First-principles data

At the PBEsol level, Cd6Se5Te (P31m, #157) shows a formation energy of -0.53 eV/atom. At the PBEsol level, Na6OTe2(10-10) surface (P-3m1, #164) (17.6 Å thick layer) shows an electron affinity of 3.26 eV. According to HSE12, a (110) thin film of LaNi3Zn2 (ca. 12 Å thick, in the ordered crystal's own setting, outermost Ni sites occupied by Cu) has a work function of 3.39 eV. According to r2SCAN, CuAl2PSe2 (F222, #22) has a calculated band gap of 1.32 eV. According to PBEsol, IrRhCoAl3(110) surface (P4mm, #99) (8.3 Å thick layer) has a surface energy of 2.26 J/m2. According to PBEsol, TiTa2Ru4Al (R-3m) has a calculated band gap of 0.00 eV. At the PBEsol level, a substitutional Co impurity at the Ni site (Co_{Ni}) in VNi2Al (Fm-3m, #225) (sublattice concentration 1/16) shows a density of states within about 0.4 eV of the Fermi level of 1.065 states/eV per atom, a spin polarisation near the Fermi level of 0.39 % and a largest spin moment on one atom of 0.845 μB. At the BLYP level, Rb2ScSbTe4 (P2/m) (remark: doubtful: it includes the strain energy of another functional's geometry) shows a formation energy of -0.91 eV/atom. At the PBEsol level, Co2PdAu5Ni6 (C2, #5) shows a calculated band gap of 0.00 eV. According to PBEsol, a substitutional Ti impurity at the In site (Ti_{In}) in TlCu2InCl6 (R-3, #148) (sublattice concentration 1/4) has a substitution energy of -1.76 eV. According to PBEsol, a neutral vacant O site (Va_{O}) in Sr2TlSbO6 (R-3, #148) (30-atom supercell, referenced to the pure elements) has a formation energy of 2.46 eV. According to PBEsol, a substitutional Sc impurity at the Zr site (Sc_{Zr}) in Heusler ZrCo2Al (sublattice concentration 1/8) has a lattice constant a of 5.983 Å, a mean distance from the doped site to its 8 nearest neighbours of 2.594 Å and a change in volume per atom of -0.625 %. At the r2SCAN level, AgSnCrSe3(010) surface (Cmcm, #63) (14.4 Å thick layer) shows a work function of 4.72 eV. According to HISS, ScFe4P2(001) surface (P42/mnm, #136) (8.8 Å thick layer) (remark: doubtful) has a work function of 4.17 eV. At the HSE06 level, B4PAs2Sb(010) surface (Cm, #8) (6.8 Å thick layer) shows an ionization potential of 5.78 eV. According to HSE06, neutral Nb on the Mo site (Nb_{Mo}) (next to 3 C and 3 N) in NbMo3C2N2 (P-6m2, #187) (simulation box of 32 atoms) has a density of states within about 0.4 eV of the Fermi level of 0.195 states/eV per atom.